compound & symmetry & case & functional & remark & result \\
\hline
TiNbAl$_{6}$ & Cmme & pressurized to 8 GPa & optPBE-vdW & - & volume 15 Å³/atom \\
Rb$_{2}$CoF$_{4}$ & I4/mmm & -2% [110] uniaxial strain & PET-OMat-S (machine-learned potential) & - & energy relative to the unstrained cell 1.314 meV/atom; uniaxial stress, positive in tension -1.219 GPa \\
NaRuBiSbO$_{6}$ & R3 & (0001) plane strained biaxially by +1.2% & HSE06 & - & net moment 0.1 μB/atom \\
Y$_{4}$SnPTe$_{2}$ & Imma & - & BEEF-vdW & - & energy of formation -1.2 eV/atom \\
Sr3Pb2O7 & I4/mmm & - & LAK & - & calculated smallest direct gap 1.440 eV \\
hexagonal uranium disilicide & - & (10$\bar{1}$0) plane strained biaxially by +1% & PET-OMat-S (machine-learned potential) & without LO-TO splitting & top optical phonon 458 cm-1 \\
Ni$_{6}$ZnIn & P$\bar{6}$m2 & spin-restricted & PBEsol & - & density of states within about 0.2 eV of the Fermi level 1.623 states/eV per atom; energy relative to the ferromagnetic start 9.73 meV per Ni atom \\
La$_{2}$RhIn$_{4}$Pb$_{2}$ & I4/mmm & - & r2SCAN & - & bulk modulus 64 GPa \\